[r2SCAN] Y₆C₂Te₃Se (C2/m): C11 = 156 GPa, C12 = 35.6 GPa, C13 = 46.1 GPa, C22 = 154 GPa, C23 = 57.1 GPa, C33 = 142 GPa
[r2SCAN] ZnBa₂ (C2/m): C44 = 2.9 GPa, C55 = 6.3 GPa, C66 = 5.5 GPa, C15 = -0.5 GPa, C25 = -0.7 GPa, C35 = 2.4 GPa
[r2SCAN] In₂Ag₃Ca₂ (C2/m): C11 = 61.6 GPa, C12 = 52.9 GPa, C13 = 28.9 GPa, C22 = 61.1 GPa, C23 = 50.2 GPa, C33 = 93.2 GPa
[r2SCAN+rVV10] BiSbAs₂ (Pm): C11 = 56.5 GPa, C12 = 46.9 GPa, C13 = 16.7 GPa, C22 = 112 GPa, C23 = 16.1 GPa, C33 = 119 GPa
[r2SCAN] CdS₂O₇ (cadmium disulfate) (P2₁/c): C46 = 8.5 GPa
[r2SCAN] Ni₄ScP₂ (P4₂/mnm): C11 = 271 GPa, C12 = 141 GPa, C13 = 157 GPa, C33 = 301 GPa, C44 = 98.8 GPa, C66 = 84.5 GPa
[r2SCAN+rVV10] C₁₄H₁₈O₃ (P1): C45 = 0.3 GPa, C46 = -0.8 GPa, C56 = 2.6 GPa
[r2SCAN] In₆Ge₂IrO₈ (Fm-3m): C11 = 183 GPa, C12 = 92.7 GPa, C44 = 43.2 GPa